{"compound": "tetragonal Mo1 Si2", "space_group": "I4/mmm, #139", "system": "free-standing 2.94 nm thick (110) film, slab of 13 atomic layers, ordered H adlayer (5.6 atoms/nm²) on the top surface, 300 K, transport along [11̄1̄], projected onto atomic spheres", "method": "r²SCAN", "share of the ballistic conductance (layer 12 from the top, Mo/Si) [%]": 6.2, "share of the ballistic conductance (layer 13 from the top, Mo/Si) [%]": 27.1}
{"compound": "tetragonal As1 Ta1", "space_group": "I4₁md, #109", "system": "free-standing 2.93 nm thick (001) film, thickness 20 atomic layers, Ta-terminated upper face and a different lower face, T = 300 K, current flow along the more resistive in-plane <100> axis, decomposed by projection onto atom-centered spheres", "method": "r²SCAN", "remark": "magnetic here, unlike the bulk, perhaps spuriously", "share of the ballistic conductance (layer 7 from the top, Ta) [%]": 5.1, "share of the ballistic conductance (layer 8 from the top, As) [%]": 0.7, "share of the ballistic conductance (layer 9 from the top, Ta) [%]": 3.8, "share of the ballistic conductance (layer 10 from the top, As) [%]": 0.7, "share of the ballistic conductance (layer 11 from the top, Ta) [%]": 4.4, "share of the ballistic conductance (layer 12 from the top, As) [%]": 0.7}
{"compound": "tetragonal As1 Nb1", "space_group": "I4₁md, #109", "system": "free-standing 1.13 nm thick (112) film, 10 atomic planes, asymmetric terminations, Nb-terminated upper surface with an ordered array of 3.2 Cl adatoms per nm², 300 K, current parallel to [11̄0], site-projected within atomic spheres", "method": "r²SCAN", "remark": "magnetic here, unlike the bulk, perhaps spuriously; functionals differ widely on its moments; very sensitive to the Fermi level", "share of the ballistic conductance (layer 6 from the top, As) [%]": 1.2, "share of the ballistic conductance (layer 7 from the top, Nb) [%]": 15.3, "share of the ballistic conductance (layer 8 from the top, As) [%]": 1.6, "share of the ballistic conductance (layer 9 from the top, Nb) [%]": 22.0, "share of the ballistic conductance (layer 10 from the top, As) [%]": 1.5}
{"compound": "cubic Co1 Si1", "space_group": "P2₁3, #198", "system": "free-standing 1.75 nm thick (100) film, from projections on atom-centered spheres, film 32 atomic layers thick, both surfaces ending in Co/Si and cut 0.87 Å above the next Co/Si layer, ordered adsorption of 5.2 O atoms per nm² on the upper one, current flow at 300 K along the in-plane <100> direction that conducts better", "method": "r²SCAN", "remark": "magnetic here, unlike the bulk, perhaps spuriously", "share of the ballistic conductance (layer 12 from the top, Co) [%]": 5.7, "share of the ballistic conductance (layer 13 from the top, Co) [%]": 3.0, "share of the ballistic conductance (layer 14 from the top, Si) [%]": 0.2, "share of the ballistic conductance (layer 15 from the top, Si) [%]": 0.2, "share of the ballistic conductance (layer 16 from the top, Co) [%]": 3.8, "share of the ballistic conductance (layer 17 from the top, Co) [%]": 3.4}
{"compound": "orthorhombic Si2 Ti1", "space_group": "Fddd, #70", "system": "free-standing 0.62 nm thick (010) film, axes labelled so that a is shortest and c longest, 9-layer slab, both surfaces Si-terminated, cut plane 0.72 Å above the next Ti layer, 4.9 F atoms/nm² in an ordered overlayer on the upper surface, T = 300 K, transport along [100], atomic-sphere projection", "method": "r²SCAN", "share of the ballistic conductance (on the adsorbed F) [%]": 1.1, "share of the ballistic conductance (layer 1 from the top, Si) [%]": 3.2, "share of the ballistic conductance (layer 2 from the top, Ti) [%]": 20.9, "share of the ballistic conductance (layer 3 from the top, Si) [%]": 2.8, "share of the ballistic conductance (layer 4 from the top, Si) [%]": 1.3, "share of the ballistic conductance (layer 5 from the top, Ti) [%]": 29.7}
{"compound": "cubic N1 Ta1", "space_group": "Fm3̄m, #225", "system": "free-standing 2.2 nm thick (100) film, 10-layer slab at 300 K, current in the [011] direction, from site projections within atomic spheres", "method": "r²SCAN", "share of the ballistic conductance (layer 1 from the top, Ta/N) [%]": 10.9, "share of the ballistic conductance (layer 2 from the top, Ta/N) [%]": 11.3, "share of the ballistic conductance (layer 3 from the top, Ta/N) [%]": 9.5, "share of the ballistic conductance (layer 4 from the top, Ta/N) [%]": 8.7, "share of the ballistic conductance (layer 5 from the top, Ta/N) [%]": 9.6, "share of the ballistic conductance (layer 6 from the top, Ta/N) [%]": 9.6}
{"compound": "cubic N1 Zr1", "space_group": "Fm3̄m, #225", "system": "free-standing 3.04 nm thick (111) film, thickness 23 atomic layers, two Zr-terminated surfaces, T = 300 K, I ∥ [101̄], resolved by atomic-sphere weights", "method": "r²SCAN", "remark": "magnetic here, unlike the bulk, perhaps spuriously; functionals differ widely on its moments", "share of the ballistic conductance (layer 7 from the top, Zr) [%]": 6.4, "share of the ballistic conductance (layer 8 from the top, N) [%]": 1.7, "share of the ballistic conductance (layer 9 from the top, Zr) [%]": 7.7, "share of the ballistic conductance (layer 10 from the top, N) [%]": 1.7, "share of the ballistic conductance (layer 11 from the top, Zr) [%]": 7.5, "share of the ballistic conductance (layer 12 from the top, N) [%]": 1.7}
{"compound": "cubic Al1 Nb3", "space_group": "Pm3̄n, #223", "system": "free-standing 0.64 nm thick (110) film, 7 atomic layers, Nb termination top and bottom, bulk-truncated d_12(Nb–Al) = 0.92 Å, 300 K, I ∥ [001], site-projected within atomic spheres", "method": "r²SCAN", "share of the ballistic conductance (layer 1 from the top, Nb) [%]": 27.3, "share of the ballistic conductance (layer 2 from the top, Al) [%]": 1.3, "share of the ballistic conductance (layer 3 from the top, Nb) [%]": 16.4, "share of the ballistic conductance (layer 4 from the top, Nb) [%]": 9.8}
{"compound": "NiSi", "space_group": "Pnma", "system": "free-standing 1.28 nm thick (100) film, 20 atomic layers, both faces Si-terminated and cut 0.87 Å above the next Ni layer, with 5.4 O atoms/nm² adsorbed in an ordered layer on the top face, 300 K, current along [010], by projection on atomic spheres", "method": "r²SCAN", "share of the ballistic conductance (layer 18 from the top, Ni) [%]": 10.3, "share of the ballistic conductance (layer 19 from the top, Ni) [%]": 12.8, "share of the ballistic conductance (layer 20 from the top, Si) [%]": 3.3}
{"compound": "trigonal Al3 Ni2", "space_group": "P3̄m1, #164", "system": "free-standing 1.4 nm thick (11-20) film, 7-layer slab at 300 K, current in the [0001] direction, from site projections within atomic spheres", "method": "r²SCAN", "share of the ballistic conductance (layer 1 from the top, Al/Ni) [%]": 18.5, "share of the ballistic conductance (layer 2 from the top, Al/Ni) [%]": 14.6, "share of the ballistic conductance (layer 3 from the top, Al/Ni) [%]": 11.4, "share of the ballistic conductance (layer 4 from the top, Al/Ni) [%]": 11.2}
{"compound": "cubic C1 Ta1", "space_group": "Fm3̄m, #225", "system": "free-standing 1.11 nm thick (110) film, 7-layer slab at 300 K, current in the [11̄0] direction, from site projections within atomic spheres", "method": "r²SCAN", "share of the ballistic conductance (layer 1 from the top, Ta/C) [%]": 20.6, "share of the ballistic conductance (layer 2 from the top, Ta/C) [%]": 11.4, "share of the ballistic conductance (layer 3 from the top, Ta/C) [%]": 9.9, "share of the ballistic conductance (layer 4 from the top, Ta/C) [%]": 16.1}
{"compound": "tetragonal Pt2 Si1", "space_group": "I4/mmm, #139", "system": "free-standing 1.43 nm thick (112) film, 7-layer slab at 300 K, current in the [111̄] direction, from site projections within atomic spheres", "method": "r²SCAN", "share of the ballistic conductance (layer 1 from the top, Pt/Si) [%]": 16.7, "share of the ballistic conductance (layer 2 from the top, Pt/Si) [%]": 13.6, "share of the ballistic conductance (layer 3 from the top, Pt/Si) [%]": 13.6, "share of the ballistic conductance (layer 4 from the top, Pt/Si) [%]": 12.3}
{"compound": "cubic Rh", "space_group": "Fm3̄m, #225", "system": "free-standing 1.21 nm thick (110) film, slab of 9 atomic layers, ordered N adlayer (9.8 atoms/nm²) on the top surface, 300 K, transport along [11̄0], projected onto atomic spheres", "method": "r²SCAN", "remark": "magnetic here, unlike the bulk, perhaps spuriously; functionals differ widely on its moments", "share of the ballistic conductance (layer 6 from the top) [%]": 13.0, "share of the ballistic conductance (layer 7 from the top) [%]": 10.0, "share of the ballistic conductance (layer 8 from the top) [%]": 10.6, "share of the ballistic conductance (layer 9 from the top) [%]": 11.4}
{"compound": "tetragonal Nb1 P1", "space_group": "I4₁md, #109", "system": "free-standing 0.66 nm thick (112) film, 6 atomic planes, asymmetric terminations, Nb-terminated upper surface with an ordered array of 3.4 O adatoms per nm², 300 K, current parallel to [11̄0], site-projected within atomic spheres", "method": "r²SCAN", "share of the ballistic conductance (on the adsorbed O) [%]": 1.9, "share of the ballistic conductance (layer 1 from the top, Nb) [%]": 29.7, "share of the ballistic conductance (layer 2 from the top, P) [%]": 2.5, "share of the ballistic conductance (layer 3 from the top, Nb) [%]": 17.9, "share of the ballistic conductance (layer 4 from the top, P) [%]": 1.4, "share of the ballistic conductance (layer 5 from the top, Nb) [%]": 43.9}
{"compound": "Ni", "space_group": "Fm-3m", "system": "free-standing 1.84 nm thick (110) film, 15 atomic layers, 300 K, current along [1-10], by projection on atomic spheres", "method": "PBEsol", "share of the ballistic conductance (layer 1 from the top) [%]": 7.0, "share of the ballistic conductance (layer 2 from the top) [%]": 7.2, "share of the ballistic conductance (layer 3 from the top) [%]": 5.5, "share of the ballistic conductance (layer 4 from the top) [%]": 6.8, "share of the ballistic conductance (layer 5 from the top) [%]": 6.6, "share of the ballistic conductance (layer 6 from the top) [%]": 6.8}
{"compound": "Ru", "space_group": "P63/mmc", "system": "free-standing 1.17 nm thick (10-10) film, 10 atomic layers, both faces Ru-terminated and cut 0.78 Å above the next layer, with 8.7 H atoms/nm² adsorbed in an ordered layer on the top face, 300 K, current along [1-210], by projection on atomic spheres", "method": "r²SCAN", "remark": "magnetic here, unlike the bulk, perhaps spuriously; functionals differ widely on its moments", "share of the ballistic conductance (layer 6 from the top) [%]": 8.6, "share of the ballistic conductance (layer 7 from the top) [%]": 8.0, "share of the ballistic conductance (layer 8 from the top) [%]": 9.6, "share of the ballistic conductance (layer 9 from the top) [%]": 10.7, "share of the ballistic conductance (layer 10 from the top) [%]": 11.4}